| formula | symmetry | functional | electronic density of states near the Fermi level (within about 0.4 eV) [states/eV per atom] | spin polarization around the Fermi energy [%] | largest atomic spin magnetic moment [μB] | enthalpy of mixing ΔH_mix from the Pm-3m end members Mn4N and Fe4N [meV atom⁻¹] |
|---|---|---|---|---|---|---|
| Fe2Mn2N | P4/mmm | HSE06 | 0.215 | -58.59 | 3.521 | -102.4 |